Computed values

At the PBE0-D3(BJ)//ωB97X-D3(BJ) level, the product complex of the gas-phase protolysis SiH3N(CH3)2 + CH3C(O)OH → SiH3OC(CH3)(O) + HN(CH3)2 (singlet) (remark: not checked against measurements) shows an enthalpy minus the summed enthalpies of the isolated reactants, all at 298 K of -70.0 kJ/mol. According to PBE0-D3(BJ)//ωB97X-D3(BJ), the product complex of the gas-phase abstraction Si(CH3)3(N(CH3)2) + F → Si(CH3)3(N(CH2)(CH3)) + HF (doublet) (remark: not checked against measurements) has an enthalpy minus the summed enthalpies of the isolated reactants, all at 298 K of -224.7 kJ/mol. According to PBE0-D3(BJ)//ωB97X-D3(BJ), the product complex of the gas-phase ligand exchange Sc(N(CH3)2)3 + Zn(C2H5)2 → Sc(N(CH3)2)2(C2H5) + Zn(N(CH3)2)(C2H5) (S = 0) (remark: not checked against measurements) has an enthalpy minus the summed enthalpies of the isolated reactants, all at 298 K of -120.8 kJ/mol. At the ωB97M-V//ωB97X-D3(BJ) level, the reactant complex of the gas-phase oxidative addition Ir(MeCp) + Cl2 → Ir(MeCp)Cl2 (triplet) (remark: not checked against measurements; strong spin-orbit coupling is left out) shows an enthalpy minus the summed enthalpies of the isolated reactants, all at 298 K of -11.8 kJ/mol. According to ωB97M-V//ωB97X-D3(BJ), the product complex of the gas-phase silylation Ta((CH3)3CN)(N(CH3)2)3 + SiH2Cl2 → Ta((CH3)3CN)(N(CH3)2)2(SiHCl2) + HN(CH3)2 (S = 0) (remark: not checked against measurements) has an enthalpy minus the summed enthalpies of the isolated reactants, all at 298 K of -28.0 kJ/mol. At the PW6B95-D3(BJ)//ωB97X-D3(BJ) level, the reactant complex of the gas-phase protolysis Cu(P(CH3)3)Cp + HCOOH → Cu(P(CH3)3)(HCOO) + CpH (singlet) (remark: not checked against measurements) shows an enthalpy minus the summed enthalpies of the isolated reactants, all at 298 K of -32.5 kJ/mol. According to ωB97M-V//ωB97X-D3(BJ), the post-reaction complex for the gas-phase ligand metathesis GaH$_{2}$F + AlH$_{3}$ → GaH$_{3}$ + AlH$_{2}$F (S = 0) (remark: not checked against measurements) has an enthalpy minus the summed enthalpies of the isolated reactants, all at 298 K of -195.6 kJ/mol. At the ωB97M-V//ωB97X-D3(BJ) level, an intermediate in the gas-phase ligand metathesis RuHCl(CO)$_{3}$ + AlH$_{3}$ → RuH$_{2}$(CO)$_{3}$ + AlH$_{2}$Cl (S = 0, new bonds formed and old bonds not yet broken) (remark: not checked against measurements) shows an enthalpy minus the summed enthalpies of the isolated reactants, all at 298 K of -228.9 kJ/mol. At the r2SCAN-D4//ωB97X-D3(BJ) level, the prereaction complex for gas-phase formation of Ti(CH$_{3}$CH$_{2}$O)F$_{3}$ and HF from TiF$_{4}$ and CH$_{3}$CH$_{2}$OH by protonolysis (S = 0) (remark: not checked against measurements) shows an enthalpy minus the summed enthalpies of the isolated reactants, all at 298 K of -63.0 kJ/mol. At the PBE0-D3(BJ)//ωB97X-D3(BJ) level, an intermediate in the gas-phase ligand metathesis ScCl$_{3}$ + Ga(CH$_{3}$)$_{3}$ → Sc(CH$_{3}$)Cl$_{2}$ + Ga(CH$_{3}$)$_{2}$Cl (S = 0, new bonds formed and old bonds not yet broken) (remark: not checked against measurements) shows an enthalpy minus the summed enthalpies of the isolated reactants, all at 298 K of -122.9 kJ/mol. At the r2SCAN-D4//ωB97X-D3(BJ) level, the reactant complex (RC) of the protolysis BBr₃(g) + (CH₃)₂NNH₂(g) → BBr₂NHN(CH₃)₂(g) + HBr(g) (multiplicity: singlet) (remark: not checked against measurements) shows an enthalpy minus the summed enthalpies of the isolated reactants, all at 298 K of -134.9 kJ/mol. According to PBE0-D3(BJ)//ωB97X-D3(BJ), the reactant complex of the gas-phase oxygen transfer Rh(EtCp) + N2O → RhO(EtCp) + N2 (triplet spin state) (remark: not checked against measurements) has an enthalpy minus the summed enthalpies of the isolated reactants, all at 298 K of -83.4 kJ/mol. According to PBE0-D3(BJ)//ωB97X-D3(BJ), the reactant complex of the gas-phase ligand exchange VCl4 + Al(C2H5)3 → V(C2H5)Cl3 + Al(C2H5)2Cl (doublet) (remark: not checked against measurements) has an enthalpy minus the summed enthalpies of the isolated reactants, all at 298 K of -29.4 kJ/mol. At the PW6B95-D3(BJ)//ωB97X-D3(BJ) level, an intermediate of the gas-phase ligand exchange Rh(acac)(cod) + AlI3 → Rh(cod)I + Al(acac)I2 (singlet, with both the old and the new bonds; acac: acetylacetonate, cod: 1,5-cyclooctadiene) (remark: not checked against measurements) shows an enthalpy minus the summed enthalpies of the isolated reactants, all at 298 K of -151.7 kJ/mol. At the r2SCAN-D4//ωB97X-D3(BJ) level, the reactant complex of the gas-phase protolysis Ni(CH3O)Cl + CH3OH → Ni(CH3O)2 + HCl (triplet) (remark: not checked against measurements) shows an enthalpy minus the summed enthalpies of the isolated reactants, all at 298 K of -72.4 kJ/mol. According to ωB97M-V//ωB97X-D3(BJ), the reactant complex of the gas-phase ligand exchange GeCl2(CH3)2 + Al(CH3)3 → GeCl(CH3)3 + Al(CH3)2Cl (singlet) (remark: not checked against measurements) has an enthalpy minus the summed enthalpies of the isolated reactants, all at 298 K of -37.2 kJ/mol.